Computed values

An O atom (bonded to 3 Ga; 2.92 Å from the defect) at an O vacancy (charge 0; the missing O was bonded to 1 In and 2 Ga; nearest metals In at 1.4 Å, Ga at 1.5 Å, Ga at 2.5 Å, In at 3.4 Å and Ga at 3.6 Å) in amorphous oxide of In and Ga in the atomic ratio 1:5 was studied in DFT-r2SCAN (remark: such values missed their lab check; a learned potential made the glass), where its nuclear quadrupole coupling constant C_Q of ¹⁷O equals 5.38 MHz and its EFG tensor asymmetry equals 0.54.
An O atom (bonded to 2 In and 1 Ga; 2.91 Å from the defect) at an O vacancy with one H 4.2 Å away (charge -1; as H on metal; the missing O was bonded to 2 In and 2 Ga; the metals nearest to the vacant site are In at 1.6 Å, Zn at 1.8 Å, Ga at 1.9 Å, Ga at 3.1 Å and Ga at 3.6 Å) in non-crystalline In–Ga–Zn oxide with [In]:[Ga]:[Zn] = 2:3:1 was studied in LAK on r2SCAN geometries (remark: such values missed their lab check; a learned potential made the glass; it may ionize in a larger cell; metals trap two of the electrons, and in HSE06 such forms are almost never as stable as charge +1), where its nuclear quadrupole coupling constant C_Q of ¹⁷O equals 4.70 MHz.